YMg5 [P6/mmm] | TM | volume: 24.3 Å³ per atom
tetragonal HfZr2Zn3 [No. 123] | DFT-PBEsol (remark: without LO-TO splitting) | highest zone-center phonon: 199 cm⁻¹